Calculated properties

Crystal	Method	Remark	Step-down hop rate per path at 25 °C [s⁻¹]	Step-down hop rate per path at 100 °C [s⁻¹]	Step-down hop rate per path at 250 °C [s⁻¹]	Step-down hop rate per path at 400 °C [s⁻¹]
a single Ag adatom at a B step (with a triangular microfacet) of Cu(111)	transition-state theory on r2SCAN+rVV10	this method missed its lab check on barriers	34000	1.1e+06	6.2e+07	5.7e+08